Calculated properties

Calculations on gaseous SiHClI (name: chloroiodosilyl radical) with binary-encounter-Bethe (BEB) theory on Hartree-Fock orbitals with an ωB97M-V threshold (remark: not checked against measurements) yield a ⟨σ$_{ion}$ v⟩ for Maxwellian electrons at kT_e = 2 eV of 5.1e-16 m³/s, a ⟨σ$_{ion}$ v⟩ for Maxwellian electrons at kT_e = 3 eV of 3.7e-15 m³/s, a ⟨σ$_{ion}$ v⟩ for Maxwellian electrons at kT_e = 5 eV of 2.1e-14 m³/s and a ⟨σ$_{ion}$ v⟩ for Maxwellian electrons at kT_e = 10 eV of 9.7e-14 m³/s.
With rev-vdW-DF2, we obtain for Fe_5 cluster on monolayer MoS$_2$ (most favorable adsorption geometry found, cluster unreacted with the surface) (remark: the same calculation in r2SCAN+rVV10 missed its lab check; rests on an intact structure that is metastable against reacting with the surface) a binding energy per atom relative to isolated adatoms (positive = bound) of 0.85 eV, a dissociation energy for loss of one atom as an isolated adatom of 1.15 eV, a ΔE per atom relative to bulk metal of 1.90 eV, a per-atom atomization energy of the supported cluster, to free atoms and the bare surface of 3.13 eV and an energy cost of dividing into two surface-bound clusters with 3 and 2 atoms of 2.26 eV.
With rev-vdW-DF2, we obtain for TaF$_3$(ads) → TaF$_2$(ads) + F(ads) on Si-terminated TaSi$_2$(10$\bar{1}$2) a Ta-F bond length in the transition state (breaking bond) of 3.58 Å, a rigid-slab imaginary frequency at the first-order saddle point, given as a positive number of 75 cm-1, a q$_{Bader}$(ads) at the TS of -0.24 e and a ΔE$_{ZPE}$‡ for the forward reaction of -0.03 eV.
Calculations on the gas-phase dissociation Zr(SiH3)4 → Zr(SiH3)3 + SiH3 with B2GP-PLYP-D3(BJ)//ωB97X-D3(BJ) (remark: not checked against measurements) yield a bond dissociation energy (BDE) at 0 K of 2.38 eV.
Calculations on a vacancy on the Al sublattice (VAl) in Al$_3$Pd$_2$ in P$\bar{3}$m1 (site symmetry 3m., multiplicity 2) with PBEsol + dilute-defect thermodynamics (remark: the same calculation in r2SCAN missed its lab check on diffusion in compounds) yield an effective defect formation energy E$_f$,eff from the local Arrhenius slope of concentration at 300 °C, stoichiometric compound of 2.41 eV, an E$_f$^eff (300 °C, 0.2 at.% excess Al) of 2.66 eV and an E$_f$^eff (300 °C, 0.2 at.% excess Pd) of 2.10 eV.
With ωB97M-V//PBE0-D3(BJ), we obtain for the gas-phase reaction SbH3 + HF → SbH2F + H2 (remark: not checked against measurements; the barrier from the reactants' complex may be much higher) a ΔH^‡ at 298 K for one step, referenced to isolated reactants of 143.7 kJ/mol, an apparent Gibbs free energy barrier of the single step at 298 K and 1 bar, relative to infinitely separated reactants of 178 kJ/mol, an apparent Gibbs free energy barrier of the single step at 500 K and 1 bar, relative to infinitely separated reactants of 202 kJ/mol and an apparent Gibbs free energy barrier of the single step at 700 K and 1 bar, relative to infinitely separated reactants of 226 kJ/mol.
Calculations on the reaction cyclo[C(CHCH3)CHCHCHCH]* → cyclo[C(CHCH2)CHCHCHCH]* + H* on Al/Co-terminated CoAl(110) with harmonic transition-state theory on r2SCAN+rVV10//rev-vdW-DF2 (remark: the same calculation in rev-vdW-DF2 missed its lab check on barriers; the slab's lower magnetic state isn't used) yield a log10 of the forward rate constant in s⁻¹ at 200 °C of 11.7, a log10 of the forward rate constant in s⁻¹ at 300 °C of 11.8, a log10 of the forward rate constant in s⁻¹ at 400 °C of 11.9, a log10 k$_b$ (s⁻¹ per site, unit coverages) at 300 °C of 5.2 and a reactive sticking coefficient at 300 °C (log10) of 0.0.
With transition-state theory on optB88-vdW//r2SCAN+rVV10, we obtain for (2,4-dimethylpentadienyl)(ethylcyclopentadienyl)ruthenium adsorbed on NH$_2$/NH-terminated amorphous Si$_3$N$_4$ (4.3 NH$_2$/nm², 4.3 NH/nm²) (1.16 nm² supercell) (remark: not checked against measurements; one patch of a glass that a learned potential made; the slab has a lower form) an activation energy of non-dissociative desorption at 250 °C (Arrhenius) of 1.01 eV, a log10[k$_{des}$,mol (s⁻¹)] at 150 °C of 6.1, a log10[k$_{des}$,mol (s⁻¹)] at 250 °C of 8.4, a log10[k$_{des}$,mol (s⁻¹)] at 350 °C of 9.9 and a log10[k$_{des}$,mol (s⁻¹)] at 450 °C of 11.0.
Calculations on the gas-phase ion-pair dissociation e⁻ + HfCl$_4$(NH$_3$) → HfCl$_3$(NH$_3$)⁺ + Cl⁻ + e⁻ with CCSD(T)//ωB97X-D3(BJ) (remark: not checked against measurements) yield a thermochemical threshold E$_{th}$(0 K) of 7.52 eV.
Calculations on the etch step (*Ge)(*GeH)2GeH + HBr(g) → (*Ge)(*GeH)2GeBr + H2(g) (HBr replacing H) on Ge(110), with one H on each top Ge atom (1.36 nm² cell) with RPBE//r2SCAN+rVV10 (remark: not checked against measurements) yield an adsorption energy E$_{ads}$ before reaction (negative = exothermic) of 0.05 eV, a ΔE$_{rxn}$ with reactants and products at infinite separation of -0.61 eV and a relative energy of the adsorbed product state (separated reactants = 0) of 0.21 eV.
Calculations on H trapped at a vacancy of Rh in RhSi in Pnma (H next to 1 Rh and 1 Si) with DFT-r2SCAN (remark: rough, from a coarse k-mesh) yield a relaxation volume ΔV$_{rel}$ of -0.5 Å³.
Calculations on the isolated neutral Se–In diatomic system (lowest-lying state found, measured from the free-atom dissociation limit) with scalar-relativistic LDA (remark: not checked against measurements) yield an interaction energy at a separation of 0.8 Å of 493.0 eV, an interaction energy at a separation of 0.9 Å of 299.6 eV, an interaction energy at a separation of 1 Å of 183.3 eV, an interaction energy at a separation of 1.1 Å of 114.1 eV, an interaction energy at a separation of 1.2 Å of 72.08 eV and an interaction energy at a separation of 1.3 Å of 45.70 eV.
With rev-vdW-DF2, we obtain for an adlayer of CuCp on Al-terminated θ-CuAl2(001) (1.83 nm² cell) an electron work function at a surface coverage of 0.5 nm⁻² of 3.99 eV, a mean Bader charge per adsorbate at 0.5 per nm² of -1.11 e, an electron work function at a surface coverage of 1.6 nm⁻² of 3.82 eV, a mean Bader charge per adsorbate at 1.6 per nm² of -1.91 e, an electron work function at a surface coverage of 2.7 nm⁻² of 4.04 eV and a mean Bader charge per adsorbate at 2.7 per nm² of -1.13 e.
Calculations on an In atom (bonded to 5 O; 3.93 Å from the defect) at an O vacancy holding one H (charge -1; as H on metal; the missing O was bonded to 3 In and 1 Ga; nearest metals Zn at 1.4 Å, In at 1.8 Å, In at 2.3 Å, Ga at 3.0 Å and Ga at 3.5 Å) in low-density non-crystalline InGaZnO$_4$ (mass density 5.53 g/cm³) with DFT-r2SCAN (remark: such values missed their lab check, which had only other elements; a learned potential made the glass; metals trap two of the electrons, and in HSE06 such forms are almost never as stable as charge +1; includes a lasting rearrangement of the glass) yield a ¹¹⁵In NQCC (C_Q) of 141 MHz and a quadrupolar asymmetry parameter η$_Q$ of 0.85.
Calculations on gaseous SFBr (name: bromofluorosulfur) with PBE0-D3(BJ)//ωB97X-D3(BJ) yield an adiabatic ionisation energy of 9.35 eV.
With HSE06-D3(BJ)//r2SCAN+rVV10, we obtain for the reaction O-H* + PH2(tBu) → O-PH2* + isobutane (PH2(tBu) = (tert-butyl)phosphine) on amorphous Al$_2$O$_3$ film surface with an areal OH density of 7.2/nm² (1.11 nm² supercell) (remark: r2SCAN+rVV10 missed its lab check on barriers; one patch of a glass that a learned potential made; other bonds change too; the slab has a lower form) an activation barrier from the adsorbed state of 2.97 eV and a transition-state energy relative to the separated reactants of 1.90 eV.
With ωB97X-D3(BJ), we obtain for gaseous AlCl3(NMe3) (name: trichloro(trimethylamine)aluminium) a distance between the central Al atom and a coordinating Cl atom of 2.115 Å, an Al–N separation of 1.994 Å, a bond angle ∠(Cl–Al–Cl) of 115 ° and a bond angle ∠(Cl–Al–N) of 104 °.
With RPBE, we obtain for a supported W_2 cluster on Ru(0001) with a quarter-monolayer (2×2) adlayer of hcp-site O (lowest-energy structure found, surface reactions included) (remark: the same calculation in r2SCAN+rVV10 missed its lab check; it reacts with the surface, and a lower structure may well be missing) a binding energy per atom relative to isolated adatoms (positive = bound) of 0.52 eV, a ΔE per atom relative to bulk metal of -0.45 eV and a per-atom atomization energy of the supported cluster, to free atoms and the bare surface of 8.11 eV.
Calculations on hexagonal 2H-MoS$_2$ (P63/mmc) with Mo sites 4.17% occupied by V (7.7×10²⁰ dopants/cm³) (bulk layered structure, periodically repeated neutral impurities, r2SCAN+rVV10 lattice of the pure host, spin-orbit coupling not included) with LAK on r2SCAN+rVV10 geometries (remark: not checked against measurements) yield an E$_F$ depth below E$_V$ (undoped host in the RBA, same hole density p) of 0.386 eV and a N(E$_F$) of the undoped host with rigid bands at the same hole concentration of 3.3e+21 per eV per cm³.
With DFT (LDA), we obtain for the tetragonal P42/nmc phase of ZrO$_2$ with Y (6.25% of cation sites) and Ce (3.12% of cation sites), charge-balanced by vacancies on 1.56% of the O sublattice (no applied stress, one SQS realization with cell contents Zr$_{29}$Y$_2$CeO$_{63}$) (remark: the same calculation in r2SCAN+rVV10 missed its lab check) a ΔE vs. Pca2_1 of -25.1 meV per formula unit.
Calculations on randomly distributed Si vacancies in TiSi$_2$ in Fddd (11.9 defects per 100 lattice sites, i.e. 18% of the Si sublattice) with DFT-PBEsol (remark: the lattice partly rebuilt itself on relaxing; a cell changed shape, which a film might not allow; not fully relaxed) yield a crystallographic density D$_x$ of 4.00 g/cm³ and a ΔV/V$_0$ vs. the defect-free crystal with equal site count (uncertainty ≥ 0.5 percentage points) of -5.5 %.
With HSE06 (partly with r2SCAN force constants) + T-matrix and Boltzmann transport, we obtain for substitutional Al on the Mg site (AlMg) in MgO (1E20 defects/cc, defect charge +1, free-carrier scattering off) (remark: the same calculation in r2SCAN missed its lab check on dopants that give free carriers; the defect's scattering is probably a little low) a lattice contribution to the thermal conductivity at 200 K of 79.8 W m-1 K-1, a lattice contribution to the thermal conductivity at 400 K of 36.8 W m-1 K-1 and a lattice contribution to the thermal conductivity at 600 K of 23.3 W m-1 K-1.
Calculations on hydrolytic cleavage of the silicon–oxygen bond of the SiO$_2$ model compound Si(OH)$_2$F-OSi(OH)$_3$ by H2O in an aqueous medium (in neat water with 3 additional explicit waters, associative route) with r2SCAN-D4/SMD//B3LYP-D4 (remark: this method missed its lab check) yield a free energy of the pre-reaction complex with respect to the isolated reactants at 25 °C of -7.3 kJ/mol, a Gibbs free energy change at 25 °C from the separated reactants to transition state 1 (Si-O bond-forming step) of 28.8 kJ/mol, a ΔG(INT1, adduct) at 25 °C relative to separated reactants of 23.3 kJ/mol, a Gibbs free energy of the second intermediate (adduct) relative to the separated reactants at 25 °C of 37.8 kJ/mol, a ΔG(INT3, adduct) vs. separated reactants at 25 °C of 40.6 kJ/mol and a ΔG(TS4) vs. separated reactants (Si–O cleavage, 25 °C) of 45.1 kJ/mol.
Calculations on the reaction Mo(PhEt)* + O* → Mo* + cyclo[C(CH2CH3)CHCH(O)CHCHCH]* on Mo(111) (PhEt: ethylbenzene) with harmonic transition-state theory on optB88-vdW//rev-vdW-DF2 (remark: the same calculation in rev-vdW-DF2 missed its lab check on barriers; the saddle is only one stage's, and another may be higher; DFT didn't follow the whole path; an earlier saddle may be higher) yield a log10 of the forward rate constant in site⁻¹ s⁻¹ at 200 °C and unit coverages of -11.9, a log10 of the forward rate constant in site⁻¹ s⁻¹ at 300 °C and unit coverages of -7.6, a log10 of the forward rate constant in site⁻¹ s⁻¹ at 400 °C and unit coverages of -4.6 and a log10 k$_b$ (s⁻¹ per site, unit coverages) at 300 °C of 7.9.